Crystal; Case; Theory; Remark; Log10 of the equilibrium fractional coverage by the intact molecule, ignoring reactions (250 °C)
pristine W(110); "(cyclopentadienyl)tris(dimethylamido)hafnium adsorbed on a full inhibitor layer of 3-hexyne (bound by hexyne → C6H9* + ½ H2; 3.4 per nm²), less one molecule per cell,, 1.48 nm² cell, gas at 10 Pa"; transition-state theory on r2SCAN+rVV10; "not checked against measurements; with estimated vibrations"; -5.5